Computed values

crystal & space group & theory & remark & result & observed \\
\hline
MoYN3 & Pmc2_1, orthorhombic & PET-OMat-S+D3(BJ) (machine-learned potential) & - & formation energy -1.1 eV/atom & - \\
Cu2AuPd & R3m, rhombohedral & r²SCAN & - & lowest optical phonon at the zone centre (negative if imaginary) 55.48 cm⁻¹ & - \\
CuS & F-43m, cubic & RPA@r2SCAN & doubtful: it includes the strain energy of another functional's geometry & formation energy -0.2 eV/atom & CuS (hexagonal, P63/mmc): formation enthalpy = -53 kJ/mol \\
ordered In0.25Ga0.25Al0.5Sb & P-42m, tetragonal & DFT-LDA & - & electron effective mass 0.12 m_e & - \\